First-principles data

## Mn4FeCo2Al (space group P4/nmm)
DFT-r2SCAN results
mass density: 6.84 g/cm³
cohesion energy: 4.03 eV atom⁻¹
DOS at EF: 0.29 per eV per atom

## PdAu intermetallic (space group I4₁/amd, tetragonal)
DFT-r2SCAN results
mass density: 15.57 g/cm³
cohesion energy: 3.87 eV atom⁻¹
DOS at EF: 0.34 per eV per atom